Task: estimate the r2SCAN result for an O vacancy holding one H in amorphous InGaZnO4 of low density (4.75 g/cm³) (charge -1, with H bonded to Ga at 1.59 Å, and 2.63 Å from the nearest O) (remark: a learned potential made the glass; this method's wavenumbers just missed their lab check).
Answer: ω_max of H (harmonic) 1796 cm^-1 and QTAIM charge of H -0.47 e